DFT results

compound & symmetry & case & method & remark & result & expt. \\
\hline
rock-salt MgO (001) surface & - & 8.4 Å film & PBE+D3 & - & electron affinity 1.24 eV & MgO (Fm-3m): electron affinity 1 eV \\
In3P2As & P3m1 & Zn-for-In substitution (Zn_In) (next to 1 As and 3 P), 1 in 12 & DFT (PBE) & - & substitution energy 0.55 eV & - \\
blue gold (AuIn2) & - & (111) slab, 11.3 Å film & r2SCAN meta-GGA & - & density of states N(E) averaged over approximately EF ± 0.2 eV 0.457 states/eV per atom & - \\
ordered Mg0.5Cd0.5S (11-20) surface & R3m & 8.1 Å film & r2SCAN meta-GGA & - & valence band maximum below the vacuum level 6.54 eV & - \\
ordered Mg0.5Zn0.5Se (11-20) surface & P3m1 & 6.1 Å film & HSE06@PBE & - & electron affinity 3.15 eV & - \\
GeNiSi & F-43m & (110) surface, 7.9 Å film & AM05 & - & electron work function 4.57 eV & - \\
ordered W0.5Mo0.5N & P3m1 & neutral vacant Mo site (Va_Mo), 36-atom cell, from the pure elements & DFT (PBEsol) & doubtful & energy of formation 2.05 eV & - \\
NiCuAl & I4mm & (100) surface, 7.3 Å film & DFT (PBEsol) & doubtful & density of states N(E) averaged over approximately EF ± 0.2 eV 0.593 states/eV per atom & - \\
BiSbSTe2 & R3m & - & PBE+D3(BJ) & - & average volume per atom 29.5 Å³/atom & - \\
Ti3VO8 & Cmmm & Bi-for-Ti substitution (Bi_Ti) (site 1 of 2), 1 in 6 & LAK & doubtful & density of states N(E) averaged over approximately EF ± 0.4 eV 0.065 states/eV per atom; spin polarization around the Fermi energy 22.02 % & - \\
AlNbO4 (100) surface & P21 & 14.6 Å film & DFT-LDA & - & electron affinity 5.34 eV & - \\
In3GaAl4P6As2 & Cm & - & DFT (PBE) & - & density ρ 3.792 g/cm3; average nearest-neighbor distance 2.436 Å; a 14.01 Å; b-axis lattice constant 8.109 Å; unit-cell edge length c 8.090 Å; angle between the a and c axes of the conventional cell 125.2 degrees & - \\
Ag5PS4I2 & Amm2 & - & DFT (PBEsol) & - & average volume per atom 23.0 Å³/atom & - \\
theta-Al2O3 (100) surface & C2/m & 11.5 Å film & DFT (PBEsol) & - & surface energy γ 0.75 J/m^2 & Al2O3 (phase not stated): mean surface energy 0.905 J/m² (face) \\
Heusler MnCo2Ge & - & Ni-for-Co substitution (Ni_Co), 25% Ni & vdW-DF-C09 & - & density of states N(E) averaged over approximately EF ± 0.4 eV 0.592 states/eV per atom; total spin magnetic moment of the cell 9.996 Bohr magnetons; maximum local spin moment 3.103 Bohr magnetons & - \\
L12 Pd3Fe (111) surface & Pm-3m & 9.0 Å film & MACE-MPA-0 (machine-learned potential) & - & surface energy γ 1.41 J/m^2 & - \\